Simulation summary

Calculations on the (100) surface plane of Y2Rh2Au (P4/mbm, no. 127) (t_film = 10.7 Å) with TM yield a density of states within about 0.2 eV of the Fermi energy of 0.583 states/eV per atom.
With HSE06, we obtain for a (110) film of NbNi2Sn (about 11 Å thick, with Ge for the outermost Sn) a density of states within about 0.2 eV of the Fermi energy of 0.398 states/eV per atom.